Ni at the Cu(111)/β-Si3N4(0001) coincidence interface, most energetically favourable site, 1 impurity atom per 0.50 nm², cell matching 9:1, misorientation 0°, strain on Si3N4 -0.3%/-0.3% | DFT (r2SCAN) (remark: an idealized interface, with no sites tried inside the Si3N4) | smallest Ni-N spacing around the Ni solute 1.95 Å | smallest Ni-Si spacing around the Ni solute 2.36 Å | smallest Ni-Cu spacing around the Ni solute 2.42 Å | Bader charge of the Ni solute 0.03 e | magnetic moment of the Ni solute (Hirshfeld) 0.00 μB | nickel solute atomic volume from Voronoi analysis 11.8 Å^3
gaseous CuClBr, name: bromochlorocopper | binary-encounter-Bethe (BEB) theory on Hartree-Fock orbitals with an ωB97M-V threshold (remark: not checked against measurements; Hartree-Fock's electronic state may differ from DFT's) | total electron-impact ionization cross section at 12 eV 0.400 Å² | total electron-impact ionization cross section at 15 eV 1.84 Å² | total electron-impact ionization cross section at 20 eV 4.29 Å² | total electron-impact ionization cross section at 30 eV 7.25 Å² | total electron-impact ionization cross section at 50 eV 9.53 Å² | total electron-impact ionization cross section at 70 eV 9.88 Å²
cyclo[CH(SiI3)CHCHCHCH]* on Co/Si-terminated CoSi(100) | rev-vdW-DF2 (remark: this method missed its lab check) | adsorbate binding energy (negative = attractive) -2.32 eV | formation energy w.r.t. HI(g) + SiH4(g) + CH4(g) + H2(g) 1.49 eV
Si3≡Si• dangling bond near the HfO2/Si(001) interface, 0.6 Å into the Si from interface 1, the upper (001) face of Si against HfO2, total charge 0, reaction: Si• + H2 → Si-H + H | hybrid DFT (HSE06) (remark: one path at one site in one model; the released atom ends up bonded, not free; this method missed its lab check) | initial-state energy relative to the isolated neutral dangling bond and gas-phase H2 0.36 eV | TS energy referenced to the separated reactants, neutral dangling bond and gas-phase H2 1.38 eV | FS energy referenced to the separated reactants, neutral dangling bond and gas-phase H2 0.63 eV | total-energy change from separated reactants to separated products 1.24 eV
reaction Ti(CH3)2Cp2* → Ti(cyclo[CCHCHCHCH])(CH3)2(Cp)* + H* on Al-terminated Al3Ti(110) | harmonic transition-state theory on rev-vdW-DF2 (remark: this method missed its lab check on barriers; it probably has a faster way to split) | log10 k_f(200 °C) in s⁻¹ 1.7 | log10 k_f(300 °C) in s⁻¹ 3.6 | log10 k_f(400 °C) in s⁻¹ 4.9 | common logarithm of the rate constant of the back reaction in s⁻¹ per site, at 300 °C and unit coverages 3.2 | log10 of the reaction probability per gas-surface collision at 300 °C -8.5
monoclinic HfO2 (P21/c), interstitial B, charge +3 | DFT (r2SCAN) (remark: such values missed their lab check, which had only other elements; the frozen core may make Hf's shifts 10 to 20% too large) | hafnium 4f initial-state core-level shift (CLS) in binding energy with respect to the pristine crystal, for the one atom with the lower value among 2 inequivalent types 2.4 Å from the center of the defect 0.74 eV | initial-state ΔE_B(Hf 4f) w.r.t. perfect crystal (one atom at r = 2.4 Å from defect center, higher-valued of 2 site types at this r) 0.97 eV | initial-state ΔBE(Hf 4f) vs. defect-free crystal (single atom at r = 2.6 Å from defect center) 0.63 eV | initial-state ΔBE(Hf 4f) vs. defect-free crystal (single atom at r = 3.4 Å from defect center) 0.63 eV | initial-state contribution to the Hf 4f XPS binding-energy shift from the pristine crystal, averaged over 2 atoms 3.5 Å from the defect centre 0.81 eV
OH-terminated amorphous InGaZnO4 (6.9 OH nm⁻²), surface Ga atom (bonded to 3 O, and to Cl of the adsorbate; 1.3 Å below the adsorbate-free surface's top heavy atom) beside reacted Si2Cl6 (split into Cl5Si2 (on O) and Cl (on Ga)), θ = 0.86 nm⁻² | PBEsol ΔSCF on r2SCAN+rVV10 geometries (remark: its lab check passed, but had no case like this; one small patch, and a learned potential made the glass; the surface is metastable, as it has a lower form; its calibration, in a metal, may not carry over; other products may be lower) | Ga 2p3/2 XPS binding energy referred to the vacuum level of the surface before adsorption and calibrated to a single measured peak 1122.21 eV
GaN (P63mc), O on N's site at the threading edge (a-type) dislocation, Burgers vector 1/3⟨11-20⟩, line along [0001], glide plane (1-100), core structure: 5/7 ring, one defect per 10.4 Å of line | DFT (r2SCAN) (remark: this method missed its lab check in Si) | binding energy to the dislocation (positive = attractive) at a Fermi level 1.14 eV above the VBM 1.22 eV | binding energy to the dislocation (positive = attractive) at a Fermi level 1.99 eV above the VBM 2.37 eV
OSG (SiCOH) with one methyl group per three Si atoms (modeled as Si30C10O55H30), one H2O molecule | transition-state theory on rev-vdW-DF2 on r2SCAN+rVV10 geometries (remark: not checked against measurements; the glass is a bond-switching model; may hold only below about 10^4 Pa; uncertain by an order of magnitude or more; a real film may be far more permeable; in some cells one of the path's saddles is unconfirmed, so the barrier may be too low, or a lower path may be missing) | lg P at 25 °C (permeability P in mol/(m·s·Pa), dilute permeant, median over 5 cells) -17.4
AB-type thermal ALD of Ir on Ir(111) (A = IrF6, B = 1,3-cyclohexadiene), doses: 10 Pa for 2 s then 100 Pa for 10 s, with 5 s purges, chd: 1,3-cyclohexadiene | a mean-field microkinetic model on r2SCAN+rVV10//rev-vdW-DF2 (worse than guessing on published processes) (remark: this model missed its lab check; no growth of Ir, with solid IrF3 favoured; that may be false, as this functional puts deposition too far uphill) | net GPC (Ir, 100 °C) 0.00 atoms/nm² | net GPC (Ir, 200 °C) 0.00 atoms/nm² | net GPC (Ir, 300 °C) 0.00 atoms/nm² | net GPC (Ir, 400 °C) 0.00 atoms/nm²
cubic cobalt disilicide (Fm-3m), freestanding 1.84-nm-thick (111)-oriented thin film, 18 atomic layers, Si termination top and bottom, bulk-truncated d_12(Si–Co) = 0.77 Å, ordered N adatoms (8.2 nm⁻²) on the top face only, 300 K, I ∥ [10-1] | PBEsol on rescaled r2SCAN geometries (remark: not checked against measurements) | width-normalized ballistic conductance 15.2 G₀/nm | area-specific ballistic conductance G_bal/A 0.641 ×10¹⁵ S/m² | ballistic conductance per unit area relative to bulk 0.798 | conductivity ratio σ/σ_bulk assuming equal, constant relaxation times 0.592 | ballistic conductance ratio G/G_clean (same crystallographic direction) 0.790
methylated amorphous SiO2 with 2.8 × 10¹⁴ Si-CH3/cm² and 1.4 × 10¹⁴ OH/cm² (SiOCH model), reaction O-H* + Zr(NMe2)4 → O-Zr(NMe2)3* + HNMe2 (Zr(NMe2)4 = tetrakis(dimethylamido)zirconium), 1.45 nm² periodic slab, gas held at 10 Pa | transition-state theory on rev-vdW-DF2//r2SCAN+rVV10 (remark: this method missed its lab check on sticking probabilities; an upper limit; no saddle was found; one patch of a glass that a learned potential made; the slab may have a lower form) | log10 of the net rate per site in s⁻¹ at 150 °C, for this reaction in the absence of competing ones 4.2 | log10 of the net rate per site in s⁻¹ at 250 °C, for this reaction in the absence of competing ones 4.1 | log10 of the net rate per site in s⁻¹ at 350 °C, for this reaction in the absence of competing ones 4.1 | log10 of the net rate per site in s⁻¹ at 450 °C, for this reaction in the absence of competing ones 4.1
clean Rh(111), C atom (bonded to O and 2 C, and to Rh of the surface) of intact adsorbed acetone, θ = 1.01 nm⁻² | PBEsol ΔSCF on r2SCAN+rVV10 geometries | binding energy of the C 1s photoemission line (zero at the Fermi level, calibrated using one measured line) 284.99 eV
a-InGaO (In:Ga = 1:2), O atom (neighbours Ga at 1.85 Å (which has 4 O), In at 2.09 Å (6 O), In at 2.14 Å (5 O)), no defects, quench #1 | HSE06 ΔSCF on r2SCAN geometries (remark: not checked against measurements; a learned potential made the glass) | XPS chemical shift ΔE_b of the O 1s level relative to its mean in the defect-free film 0.02 eV
gallium monoarsenide, Ge_Ga center, q = +1, defect density 1×10²⁰ cm⁻³, without phonon-carrier scattering | r2SCAN + T-matrix and Boltzmann transport (remark: this method missed its lab check on dopants that give free carriers; the defect's scattering is probably a little low) | lattice thermal conductivity suppression (1 − κ_L/κ_L,0) at 300 K 5.7 % | 300 K thermal resistivity rise due to defects 1.4 m K/kW
O-loss channel forming BiF⁻ in DEA to gaseous BiOF | r2SCAN-D4//ωB97X-D3(BJ) (remark: not checked against measurements) | thermochemical onset at 0 K 2.32 eV
SiH2Cl2 on an otherwise clean Mo(110) surface, intact molecule, surface coverage 0.89 nm^-2 | r2SCAN+rVV10 (remark: at best metastable, as a reacted form is lower in r2SCAN+rVV10) | surface deformation energy 0.14 eV | molecular deformation energy on adsorption 2.61 eV | interaction energy of the strained adsorbate and surface in the distortion/interaction analysis -5.62 eV | change in nonlocal dispersion energy on adsorption -0.43 eV | adsorption-induced change in zero-point energy -0.06 eV | ω_max of the adsorbate (harmonic) 1585 1/cm
Al(CH3)3 adsorbed on Ni(111) | r2SCAN+rVV10//rev-vdW-DF2 (remark: the same calculation in rev-vdW-DF2 missed its lab check on binding energies; some starts fell apart, so it may be short-lived) | free energy of adsorption with harmonic vibrational contributions at 200 °C and 10 Pa -0.38 eV | free energy of adsorption with harmonic vibrational contributions at 300 °C and 10 Pa -0.11 eV | free energy of adsorption with harmonic vibrational contributions at 400 °C and 10 Pa 0.16 eV
surface reaction AlH(CH3)2I_ads + Cu_ads → Al(CH3)2I_ads + CuH_ads on Al-terminated θ-CuAl2(001) | harmonic transition-state theory on RPBE//rev-vdW-DF2 (remark: the surface itself rearranges; only an estimate, as no saddle converged) | log10 of the forward rate constant in s⁻¹ at 200 °C, per site at unit coverages 0.9 | log10 of the forward rate constant in s⁻¹ at 300 °C, per site at unit coverages 2.7 | log10 of the forward rate constant in s⁻¹ at 400 °C, per site at unit coverages 4.0
ion-pair process e⁻ + YCl3(C2H4) → [YCl3]⁻ + [C2H4]⁺ + e⁻ (gas phase) | r2SCAN-D4//ωB97X-D3(BJ) (remark: not checked against measurements) | thermochemical onset at 0 K 9.39 eV
Mn substituting for Al at the Σ5 (210)[001] symmetric tilt grain boundary in L12 Al3Sc, 0.89 at/nm² of solute | PBEsol + Landauer transport (remark: the same calculation in r2SCAN missed its lab check on pure metals' clean boundaries; what a magnetic solute adds depends strongly on the functional; may not be converged) | added area-specific resistance vs. the undoped boundary 0.42 fΩ m² | Sharvin-corrected specific resistance 1.90 fΩ m² | average reflection probability R 52.3 % | Landauer–Büttiker conductance per unit area 0.2758 ×10¹⁵ S/m²
Hf-doped SrTiO3 perovskite (3 Hf replacing Ti per 8 f.u.), SG P1, 1 SQS cell, unstressed, pc axes a ≤ b ≤ c | PBEsol on r2SCAN+rVV10 geometries (remark: not checked against measurements) | mean Born effective charge Z*_aa of Sr 2.51 e | avg. Sr Born effective charge (BEC, bb component) 2.51 e | Born effective charge along c averaged over all Sr ions 2.59 e | mean Born effective charge Z*_aa of Hf 6.01 e | avg. Hf Born effective charge (BEC, bb component) 6.02 e | Born effective charge along c averaged over all Hf ions 6.49 e
tetragonal dititanium nitride (P42/mnm), vacancy-assisted Mo migration, Ti-site substitutional–vacancy pair, vacancy also on the Ti site | optB86b-vdW on r2SCAN geometries (remark: the same calculation in r2SCAN missed its lab check) | activation energy of diffusion at a fixed vacancy concentration 2.88 eV
GaMe3 adsorbed on hydroxylated bixbyite Y2O3(111), with 3.1 bridging OH per nm², intact molecule, surface coverage 0.52 nm^-2 | RPBE-D3//r2SCAN+rVV10 (remark: not checked against measurements) | electronic adsorption energy ΔE_ads, exothermic negative -1.60 eV
Al(111) surface carrying 7.3 adsorbed hydrogen atoms per nm², with no termination before adsorption, reaction H(g) → H(surface), 0.83 nm² slab cell | rev-vdW-DF2//r2SCAN+rVV10 (remark: r2SCAN+rVV10 missed its lab check; a rebuilt layer, which a real surface needn't reach) | mean reaction energy between zero coverage and this coverage -2.35 eV
VSi2 (P6222), (20-21) surface, outer planes as cut: VSi2/V/Si2/Si at depths of 0.0/0.6/0.7/1.2 Å | r2SCAN+rVV10//rev-vdW-DF2 (remark: not checked against measurements) | electron work function 4.55 eV [experiment: VSi2 (P6222): work function 3.2 eV (298 K)]
NiCp2 adsorbed on bare Si(100), with buckled dimers (p(2×2)), coverage 0.85 per nm², intact | ωB97M-V//r2SCAN+rVV10 (remark: the same calculation in r2SCAN+rVV10 missed its lab check; its spin isn't that in which it was relaxed; partly dissociated, with a bond stretched by over 18%) | electronic adsorption energy ΔE_ads, exothermic negative -2.13 eV
amorphous mixed oxide of indium, gallium and zinc in the atomic proportions 2:1:3, O atom (bonded to 1 In, 1 Ga and 1 Zn; 2.91 Å from the defect) at interstitial H (charge -1; as H on metal; nearest metals Zn at 1.7 Å, In at 2.0 Å, Zn at 3.0 Å, In at 3.0 Å and Zn at 3.5 Å) | DFT (r2SCAN) (remark: such values missed their lab check; a learned potential made the glass; usually not the lowest form at this charge) | ¹⁷O QCC (C_Q) 4.72 MHz | quadrupolar asymmetry 0.75
gas-phase dissociation Zn(allyl)Me → Zn(allyl) + CH3 | CCSD(T)//ωB97X-D3(BJ) (remark: not checked against measurements) | bond dissociation energy at 0 K 3.12 eV
Ru (P63/mmc), dissolved Cu | DFT (r2SCAN) (remark: this method missed its lab check on differences between solutes) | Q_vac (equilibrium, from the most stable site) 4.67 eV
H3O⁺-assisted hydrolysis of TiF3–OTi(OH)3 (a cluster mimicking TiO2) at the Ti–O bond in water, hydrolysis reaction, 3 additional explicit waters, etchant concentration 1 mol/L | PBE0-D3(BJ)/SMD//B3LYP-D4 (remark: this method missed its lab check; the change with temperature is unreliable; probably too high, as the hydronium must stay beside the bond; the metal has fewer neighbors than in many solids, so may react far more easily than its film; the metal may hold too few waters; ωB97M-V's barriers on metals are below measured ones; forms with a further bridge, which can be much lower, were left out) | log10 of the Eyring rate constant per bond (s⁻¹) at 80 °C and 1 M etchant 4.5 | log10 of the Eyring rate constant per bond (s⁻¹) at 160 °C and 1 M etchant 4.0
Pt(100) | DFT (PBEsol) | electron work function 5.80 eV